Computed values

WTiMo2S8 in Imm2, no. 44, neutral Ti on the Mo site, supercell size: 24 atoms by vdW-DF2 => density of states within about 0.4 eV of the Fermi level 0.526 states/eV per atom
RhNiAl2 in P4/mmm, no. 123, Si incorporated on the Al sublattice (site 1 of 2), site fraction 1/12 by r²SCAN => density of states within about 0.4 eV of the Fermi level 0.471 states/eV per atom
TiNbMoAl5 in P4/mmm, no. 123, neutral Al vacancy defect (next to 6 Al, 2 Mo, 2 Nb and 2 Ti), supercell size: 32 atoms by LDA => density of states within about 0.4 eV of the Fermi level 0.594 states/eV per atom
ordered In1.5Al2.5N3P in P3m1, no. 156, neutral In interstitial, supercell size: 64 atoms by optB88-vdW => density of states within about 0.4 eV of the Fermi level 0.060 states/eV per atom
Ta3WC2N2 in Pmm2, no. 25 by r2SCAN+SOC => density of states within about 0.4 eV of the Fermi level 0.369 states/eV per atom
V3Te2 in I4/mmm by SOGGA => density of states within about 0.4 eV of the Fermi level 0.724 states/eV per atom
Zr3GaO in Cmcm, neutral Zr vacancy (14-fold site), 30-atom cell by BEEF-vdW => density of states within about 0.4 eV of the Fermi level 0.594 states/eV per atom
MgGa12 in Im-3, no. 204 by mTASK => density of states within about 0.4 eV of the Fermi level 0.339 states/eV per atom
Hf2Ta2WC5 in R-3m, no. 166 by optB88-vdW => density of states within about 0.4 eV of the Fermi level 0.282 states/eV per atom
triclinic copper tungstate, Ni incorporated on the W sublattice, site fraction 1/4 by GGA-PBEsol (remark: not the ground state; doubtful: the moment doesn't fit the electron count, so bands are partly filled on this k-mesh) => density of states within about 0.4 eV of the Fermi level 0.459 states/eV per atom, spin polarisation near the Fermi level -12.41 %, net spin moment of the cell 1.35 μB, largest spin moment on one atom 0.626 μB
CaZn in P63/mmc, no. 194, Li incorporated on the Zn sublattice (site 2 of 2), site fraction 1/16 by r²SCAN => density of states within about 0.4 eV of the Fermi level 0.719 states/eV per atom
Li2NiIn in F-43m, no. 216, Co incorporated on the Ni sublattice, 25% Co substitution by r²SCAN => density of states within about 0.4 eV of the Fermi level 0.486 states/eV per atom, spin polarisation near the Fermi level -5.73 %, net spin moment of the cell 1.233 μB, largest spin moment on one atom 1.771 μB
ZrTi5C6 in P-3m1, no. 164, neutral Ti vacancy defect (site 3 of 3), supercell size: 48 atoms by TASK (remark: doubtful: the cell's symmetry or starting geometry may have kept it from a lower structure) => density of states within about 0.4 eV of the Fermi level 0.210 states/eV per atom
Nb14VSn in P4/mmm, neutral Nb vacancy (site 2 of 5), 32-atom cell by r2SCAN+SOC => density of states within about 0.4 eV of the Fermi level 1.044 states/eV per atom
NbWGe2Si2 in P4mm, neutral Nb vacancy, 24-atom cell by MS-B86bl => density of states within about 0.4 eV of the Fermi level 0.358 states/eV per atom
Ti2CGe in R-3m, no. 166, neutral C interstitial, supercell size: 28 atoms by MS2 => density of states within about 0.4 eV of the Fermi level 0.495 states/eV per atom
IrNiSi4 in R-3m, no. 166, Zn incorporated on the Si sublattice (4-fold site), site fraction 1/16 by r²SCAN => density of states within about 0.4 eV of the Fermi level 0.246 states/eV per atom
LaScAl4 in C2/m by rSCAN => density of states within about 0.4 eV of the Fermi level 0.543 states/eV per atom
Pt7Cu in Fm-3m, no. 225, Cd incorporated on the Cu sublattice, site fraction 1/4 by OFR2 => density of states within about 0.4 eV of the Fermi level 1.137 states/eV per atom
Zr6CoAs2 in P31m, neutral Zr interstitial, 27-atom cell by r2SCAN+rVV10 => density of states within about 0.4 eV of the Fermi level 0.779 states/eV per atom
ordered SrAu2In0.5Ga1.5 in P-4m2, no. 115, neutral Au vacancy defect (site 1 of 3), supercell size: 30 atoms by mBEEF => density of states within about 0.4 eV of the Fermi level 0.439 states/eV per atom
Ti3SiCN in P-3m1, no. 164, O incorporated on the C sublattice, site fraction 1/8 by r²SCAN => density of states within about 0.4 eV of the Fermi level 0.354 states/eV per atom
Hf3Co2Ga4 in P-6, no. 174, Sn incorporated on the Ga sublattice (9-fold site), 8.33% Sn substitution by GGA-PBEsol => density of states within about 0.4 eV of the Fermi level 0.480 states/eV per atom
NbIrNi4 in F-43m, no. 216, neutral Nb on the Ir site, supercell size: 24 atoms by rVV10 => density of states within about 0.4 eV of the Fermi level 1.063 states/eV per atom
Sc2AgAuAl2 in P3, no. 143 by rMS-RPBEl => density of states within about 0.4 eV of the Fermi level 0.381 states/eV per atom
Sc3Ir6AlGa20 in C2, no. 5 by r2SCAN+SOC => density of states within about 0.4 eV of the Fermi level 0.393 states/eV per atom
Sc2InC in R-3m, no. 166, Sn incorporated on the In sublattice, site fraction 1/7 by r²SCAN => density of states within about 0.4 eV of the Fermi level 0.408 states/eV per atom
TaMo4 in I4/mmm, no. 139, W incorporated on the Mo sublattice (8-fold site), site fraction 1/20 by r2SCAN+rVV10 => density of states within about 0.4 eV of the Fermi level 0.435 states/eV per atom
V7Ni in Im-3m, no. 229, Co incorporated on the Ni sublattice, site fraction 1/4 by r²SCAN => density of states within about 0.4 eV of the Fermi level 1.297 states/eV per atom
β-Ti3Au, Co incorporated on the Ti sublattice, site fraction 1/24 by r2SCAN+rVV10 => density of states within about 0.4 eV of the Fermi level 0.920 states/eV per atom
ScPd14Ag in P4/mmm, no. 123, neutral Pd vacancy defect (site 4 of 5), supercell size: 32 atoms by BEEF-vdW => density of states within about 0.4 eV of the Fermi level 1.210 states/eV per atom
Sc6P3Sb2Bi in C2/m, no. 12 by GGA-PBEsol => density of states within about 0.4 eV of the Fermi level 0.356 states/eV per atom